{"compound": "rhombohedral FeNaS3", "space_group": "R-3, No. 148", "system": "biaxially strained by -2% in the (0001) plane", "method": "HSE06", "volume [Å³ per atom]": 19}